Computed values

| Compound | Space group | Functional | Remark | Energy of mixing ΔE_mix (reference states: W2IrRh5 and V2IrRh5, both in space group Amm2) [meV per atom] |
|---|---|---|---|---|
| Rh5IrWV | Amm2, No. 38 | r2SCAN+rVV10 | doubtful: it includes the strain energy of another functional's geometry | -4.938 |